Task: estimate the PBEsol result for hexagonal V2SiC (space group P63/mmc).
Answer: bulk resistivity at room temperature 23 micro-ohm cm

Task: estimate the Meep, on r²SCAN+rVV10 with the gap of HSE06 result for hexagonal CaScSbTe (space group P63mc).
Answer: WGP extinction ratio at 365 nm 26.4 dB and wire-grid polarizer transmittance at 365 nm 66 %

Q: What does r2SCAN give for LaIrO4 (space group P21/c)?
A: The formation enthalpy is -2.0 eV/atom.

Q: What does r²SCAN+rVV10 give for orthorhombic GdTiO3?
A: The formation enthalpy is -3.6 eV/atom.